[r²SCAN] Ac3Pt4Si2 (space group C2/m): average QTAIM atomic volume of Ac = 24.3 Å3, average QTAIM atomic volume of Pt = 27.4 Å3, average QTAIM atomic volume of Si = 17.2 Å3
[r2SCAN+U] NiO4S (space group Pnma): average QTAIM atomic volume of Ni = 9.1 Å3, average QTAIM atomic volume of S = 3.4 Å3, average QTAIM atomic volume of O = 13.4 Å3
[r²SCAN] NaCa2C3H (space group P4/mbm): average QTAIM atomic volume of Na = 7.8 Å3, average QTAIM atomic volume of Ca = 13.2 Å3, average QTAIM atomic volume of C = 15.9 Å3, average QTAIM atomic volume of H = 10.7 Å3
[r²SCAN] ordered Hf0.25Zr0.75O2 (space group P1): average QTAIM atomic volume of Hf = 9.8 Å3, average QTAIM atomic volume of Zr = 9.9 Å3, average QTAIM atomic volume of O = 12.0 Å3
[r2SCAN+rVV10] Bi2S3Sn2Te2 (space group P-3m1): average QTAIM atomic volume of Bi = 25.1 Å3, average QTAIM atomic volume of Sn = 22.4 Å3, average QTAIM atomic volume of Te = 40.1 Å3, average QTAIM atomic volume of S = 26.9 Å3
[r²SCAN] ClO3TiTm (space group C2/m): average QTAIM atomic volume of Tm = 12.8 Å3, average QTAIM atomic volume of Ti = 7.0 Å3, average QTAIM atomic volume of O = 13.5 Å3, average QTAIM atomic volume of Cl = 26.5 Å3
[r²SCAN] B3Ba3GdO9 (space group R-3): average QTAIM atomic volume of Ba = 23.7 Å3, average QTAIM atomic volume of Gd = 14.5 Å3, average QTAIM atomic volume of B = 1.6 Å3, average QTAIM atomic volume of O = 15.8 Å3
[r²SCAN] Ag3PdSc3O8 (space group C2/m): average QTAIM atomic volume of Ag = 22.5 Å3, average QTAIM atomic volume of Pd = 11.3 Å3, average QTAIM atomic volume of Sc = 8.4 Å3, average QTAIM atomic volume of O = 13.7 Å3
[r²SCAN] Ba2Zn3 (space group R-3m): average QTAIM atomic volume of Ba = 32.6 Å3, average QTAIM atomic volume of Zn = 34.1 Å3
[r²SCAN] MgS8V4 (space group P-1): average QTAIM atomic volume of Mg = 5.8 Å3, average QTAIM atomic volume of V = 9.0 Å3, average QTAIM atomic volume of S = 24.6 Å3
[r²SCAN] KCdBe2F8 (space group C2/m): average QTAIM atomic volume of K = 19.6 Å3, average QTAIM atomic volume of Cd = 13.7 Å3, average QTAIM atomic volume of Be = 1.3 Å3, average QTAIM atomic volume of F = 14.1 Å3
[r²SCAN] Ru4SiV3 (space group R-3m): average QTAIM atomic volume of V = 9.1 Å3, average QTAIM atomic volume of Ru = 16.6 Å3, average QTAIM atomic volume of Si = 10.9 Å3
[r²SCAN] Ag3B5O9 (space group P212121): average QTAIM atomic volume of Ag = 18.7 Å3, average QTAIM atomic volume of B = 1.3 Å3, average QTAIM atomic volume of O = 12.5 Å3
[r2SCAN+rVV10] Cs3Ho2Br9 (space group R-3c): average QTAIM atomic volume of Cs = 38.9 Å3, average QTAIM atomic volume of Ho = 15.5 Å3, average QTAIM atomic volume of Br = 39.2 Å3
[r²SCAN] Au11BaGa (space group C2/m): average QTAIM atomic volume of Ba = 23.6 Å3, average QTAIM atomic volume of Au = 19.9 Å3, average QTAIM atomic volume of Ga = 12.6 Å3
[r2SCAN+rVV10] CsCuS4W (space group P21/m): average QTAIM atomic volume of Cs = 36.4 Å3, average QTAIM atomic volume of Cu = 13.3 Å3, average QTAIM atomic volume of W = 14.8 Å3, average QTAIM atomic volume of S = 30.9 Å3
[r²SCAN] CaCo2As2 (space group I4/mmm): average QTAIM atomic volume of Ca = 13.2 Å3, average QTAIM atomic volume of Co = 13.1 Å3, average QTAIM atomic volume of As = 20.8 Å3
[r²SCAN] CaF5Ru (space group P21/c): average QTAIM atomic volume of Ca = 11.8 Å3, average QTAIM atomic volume of Ru = 12.7 Å3, average QTAIM atomic volume of F = 15.3 Å3
[r²SCAN] CaY2RhO6 (space group P21/c): average QTAIM atomic volume of Y = 12.7 Å3, average QTAIM atomic volume of Ca = 10.7 Å3, average QTAIM atomic volume of Rh = 10.8 Å3, average QTAIM atomic volume of O = 13.1 Å3
[r²SCAN] Ga2IrLi2RhTi2 (space group P-4m2): average QTAIM atomic volume of Li = 3.1 Å3, average QTAIM atomic volume of Ti = 11.0 Å3, average QTAIM atomic volume of Rh = 23.9 Å3, average QTAIM atomic volume of Ir = 26.5 Å3, average QTAIM atomic volume of Ga = 16.5 Å3
[r²SCAN] SrPtZn (space group P4/nmm): average QTAIM atomic volume of Sr = 20.2 Å3, average QTAIM atomic volume of Pt = 33.8 Å3, average QTAIM atomic volume of Zn = 14.5 Å3
[r2SCAN+rVV10] CaLaTe2 (space group R-3m): average QTAIM atomic volume of Ca = 14.7 Å3, average QTAIM atomic volume of La = 24.9 Å3, average QTAIM atomic volume of Te = 45.5 Å3
[r²SCAN] Ca2Hf7O16 (space group R-3): average QTAIM atomic volume of Ca = 12.0 Å3, average QTAIM atomic volume of Hf = 9.9 Å3, average QTAIM atomic volume of O = 13.2 Å3
[r²SCAN] FeMgRh4Zn2 (space group P4/mmm): average QTAIM atomic volume of Mg = 4.9 Å3, average QTAIM atomic volume of Fe = 10.1 Å3, average QTAIM atomic volume of Rh = 17.9 Å3, average QTAIM atomic volume of Zn = 11.0 Å3
[r²SCAN] SrGdAl3O7 (space group Cmm2): average QTAIM atomic volume of Sr = 16.9 Å3, average QTAIM atomic volume of Gd = 15.0 Å3, average QTAIM atomic volume of Al = 3.5 Å3, average QTAIM atomic volume of O = 16.4 Å3
[r2SCAN+rVV10] I5Ra5Si (space group C2/m): average QTAIM atomic volume of Ra = 36.7 Å3, average QTAIM atomic volume of Si = 58.1 Å3, average QTAIM atomic volume of I = 58.6 Å3
[r²SCAN] Bi2FeNiTi2 (space group I-42d): average QTAIM atomic volume of Ti = 12.0 Å3, average QTAIM atomic volume of Fe = 16.1 Å3, average QTAIM atomic volume of Ni = 16.3 Å3, average QTAIM atomic volume of Bi = 27.2 Å3
[r²SCAN] Sc3MgC (space group Pmmm): average QTAIM atomic volume of Sc = 15.9 Å3, average QTAIM atomic volume of Mg = 33.2 Å3, average QTAIM atomic volume of C = 19.5 Å3
[r2SCAN+U] CrCu2O24P6Ti3 (space group P1): average QTAIM atomic volume of Cu = 12.2 Å3, average QTAIM atomic volume of Cr = 7.5 Å3, average QTAIM atomic volume of Ti = 6.7 Å3, average QTAIM atomic volume of P = 2.8 Å3, average QTAIM atomic volume of O = 15.1 Å3
[r²SCAN] Ga9La3Rh2 (space group Immm): average QTAIM atomic volume of La = 21.4 Å3, average QTAIM atomic volume of Rh = 20.4 Å3, average QTAIM atomic volume of Ga = 18.3 Å3
[r²SCAN] LaPtSi (space group P213): average QTAIM atomic volume of La = 22.7 Å3, average QTAIM atomic volume of Pt = 29.4 Å3, average QTAIM atomic volume of Si = 15.2 Å3
[r²SCAN] SrHfZrIr2 (space group I-4m2): average QTAIM atomic volume of Sr = 18.9 Å3, average QTAIM atomic volume of Hf = 16.2 Å3, average QTAIM atomic volume of Zr = 15.6 Å3, average QTAIM atomic volume of Ir = 31.9 Å3